r²SCAN+SOC predicts that Ti₂N₂S (I4/mmm, no. 139) (constrained to the Hf₂N₂S lattice) has a calculated direct band gap of 0.382 eV.